{"formula": "pair of neutral Os and Tl atoms in vacuum", "case": "lowest electronic state found, spin-unrestricted", "xc": "scalar-relativistic r2SCAN", "N↑ − N↓ at 1.1 Å separation": 1, "N↑ − N↓ at 1.2 Å separation": 1, "N↑ − N↓ at 1.3 Å separation": 1, "N↑ − N↓ at 1.4 Å separation": 1, "N↑ − N↓ at 1.5 Å separation": 1, "N↑ − N↓ at 1.6 Å separation": 1}